When BaBr8K2Pu in P2/m is calculated with r²SCAN+U, the mean Bader charge (K) is 0.86 e, the mean Bader charge (Ba) is 1.60 e, the mean Bader charge (Pu) is 2.13 e and the mean Bader charge (Br) is -0.68 e.

When CrVO4-type O4PTl is calculated with r²SCAN, the mean Bader charge (Tl) is 1.84 e, the mean Bader charge (P) is 3.87 e and the mean Bader charge (O) is -1.43 e.

When Cl6HfLiTl in P-31c is calculated with r²SCAN+rVV10, the mean Bader charge (Li) is 0.91 e, the mean Bader charge (Tl) is 0.80 e, the mean Bader charge (Hf) is 2.51 e and the mean Bader charge (Cl) is -0.70 e.

When Ca3CdBr6Cl2 in C2/m is calculated with r²SCAN+rVV10, the mean Bader charge (Ca) is 1.58 e, the mean Bader charge (Cd) is 1.10 e, the mean Bader charge (Br) is -0.70 e and the mean Bader charge (Cl) is -0.82 e.

When CaIrB in Cmce is calculated with r²SCAN, the mean Bader charge (Ca) is 1.43 e, the mean Bader charge (Ir) is -1.36 e and the mean Bader charge (B) is -0.07 e.

We ran r²SCAN on AlScY in Cmcm and found that its mean Bader charge (Y) is 1.29 e and its mean Bader charge (Al) is -1.90 e.

We ran r²SCAN+rVV10 on BiLa4PTe2 in P2/m and found that its mean Bader charge (La) is 1.57 e, its mean Bader charge (Bi) is -1.60 e, its mean Bader charge (P) is -1.90 e and its mean Bader charge (Te) is -1.38 e.

We ran r²SCAN on La7Pt5 in C2/m and found that its mean Bader charge (La) is 1.38 e and its mean Bader charge (Pt) is -1.93 e.

We ran r²SCAN on Ag2PrSi2 in I4/mmm and found that its mean Bader charge (Pr) is 1.57 e, its mean Bader charge (Ag) is -0.36 e and its mean Bader charge (Si) is -0.42 e.

We ran r²SCAN on Zr3Fe2Pd in P4/mmm and found that its mean Bader charge (Zr) is 1.30 e, its mean Bader charge (Fe) is -1.24 e and its mean Bader charge (Pd) is -1.41 e.

We ran r²SCAN+rVV10 on AsBa7Bi2O2 in I4/mmm and found that its mean Bader charge (Ba) is 1.24 e, its mean Bader charge (Bi) is -1.86 e, its mean Bader charge (As) is -1.98 e and its mean Bader charge (O) is -1.49 e.

We ran r²SCAN on B2IrN2NiY2 in P-4m2 and found that its mean Bader charge (Y) is 1.94 e, its mean Bader charge (Ni) is -0.07 e, its mean Bader charge (Ir) is -0.96 e, its mean Bader charge (B) is 0.70 e and its mean Bader charge (N) is -2.12 e.

We ran r²SCAN on CdCs3F9Hg2 in P-3m1 and found that its mean Bader charge (Cs) is 0.92 e, its mean Bader charge (Hg) is 1.31 e, its mean Bader charge (Cd) is 1.50 e and its mean Bader charge (F) is -0.77 e.

We ran r²SCAN+rVV10 on K2Al2Si3S10 in Fdd2 and found that its mean Bader charge (K) is 0.87 e, its mean Bader charge (Al) is 2.34 e, its mean Bader charge (Si) is 2.70 e and its mean Bader charge (S) is -1.45 e.

We ran r²SCAN on B2BaPt6 in P6/mmm and found that its mean Bader charge (Ba) is 1.32 e, its mean Bader charge (Pt) is -0.38 e and its mean Bader charge (B) is 0.48 e.

We ran r²SCAN on MgRuNbO6 in P42nm and found that its mean Bader charge (Mg) is 1.77 e, its mean Bader charge (Ru) is 2.21 e, its mean Bader charge (Nb) is 2.89 e and its mean Bader charge (O) is -1.14 e.

When CuMg5Zn in P4/mmm is calculated with r²SCAN, the mean Bader charge (Mg) is 1.36 e, the mean Bader charge (Cu) is -4.00 e and the mean Bader charge (Zn) is -2.81 e.

We ran r²SCAN+rVV10 on Bi3Rb3S8Zr in R-3m and found that its mean Bader charge (Rb) is 0.81 e, its mean Bader charge (Bi) is 1.40 e, its mean Bader charge (Zr) is 2.21 e and its mean Bader charge (S) is -1.11 e.

When Al4Au2Sr3 in C2/m is calculated with r²SCAN, the mean Bader charge (Sr) is 1.38 e, the mean Bader charge (Au) is -2.22 e and the mean Bader charge (Al) is 0.08 e.

When BaCaO7Ta2 in Immm is calculated with r²SCAN, the mean Bader charge (Ba) is 1.64 e, the mean Bader charge (Ca) is 1.63 e, the mean Bader charge (Ta) is 3.02 e and the mean Bader charge (O) is -1.33 e.

We ran r²SCAN on Ba2C6CaN6O6 in R-3 and found that its mean Bader charge (Ba) is 1.67 e, its mean Bader charge (Ca) is 1.66 e, its mean Bader charge (C) is 1.84 e, its mean Bader charge (O) is -1.33 e and its mean Bader charge (N) is -1.34 e.

We ran r²SCAN on Ni3RuY2 in R-3m and found that its mean Bader charge (Y) is 1.51 e, its mean Bader charge (Ni) is -0.64 e and its mean Bader charge (Ru) is -1.11 e.

We ran r²SCAN on As3S4Y8 in C2/m and found that its mean Bader charge (Y) is 1.61 e, its mean Bader charge (As) is -2.04 e and its mean Bader charge (S) is -1.69 e.

When zircon-type O4PSc is calculated with r²SCAN, the mean Bader charge (Sc) is 2.21 e, the mean Bader charge (P) is 3.89 e and the mean Bader charge (O) is -1.52 e.

When AgB2O6P in C2/c is calculated with r²SCAN+rVV10, the mean Bader charge (Ag) is 0.70 e, the mean Bader charge (B) is 2.46 e, the mean Bader charge (P) is 3.86 e and the mean Bader charge (O) is -1.58 e.

We ran r²SCAN+rVV10 on CuLaSe3Sn in Cmcm and found that its mean Bader charge (La) is 1.78 e, its mean Bader charge (Cu) is 0.28 e, its mean Bader charge (Sn) is 1.02 e and its mean Bader charge (Se) is -1.03 e.

When Au4CuSnZn2 in R-3m is calculated with r²SCAN, the mean Bader charge (Cu) is 0.36 e, the mean Bader charge (Au) is -0.58 e, the mean Bader charge (Zn) is 0.63 e and the mean Bader charge (Sn) is 0.68 e.

When La5YTe6 in C2/m is calculated with r²SCAN+rVV10, the mean Bader charge (La) is 1.48 e, the mean Bader charge (Y) is 1.70 e and the mean Bader charge (Te) is -1.51 e.

When BaBiLaO6Sr in P-1 is calculated with r²SCAN, the mean Bader charge (Ba) is 1.58 e, the mean Bader charge (Sr) is 1.63 e, the mean Bader charge (La) is 2.11 e, the mean Bader charge (Bi) is 2.57 e and the mean Bader charge (O) is -1.31 e.

We ran r²SCAN on KLi2As in Pmmn and found that its mean Bader charge (K) is 0.74 e, its mean Bader charge (Li) is 0.85 e and its mean Bader charge (As) is -2.44 e.

We ran r²SCAN on MgNi2Zr in P4/mmm and found that its mean Bader charge (Mg) is 1.54 e, its mean Bader charge (Zr) is 1.43 e and its mean Bader charge (Ni) is -1.49 e.

When Br4InV in C2/m is calculated with r²SCAN+U+rVV10, the mean Bader charge (In) is 1.05 e, the mean Bader charge (V) is 1.38 e and the mean Bader charge (Br) is -0.61 e.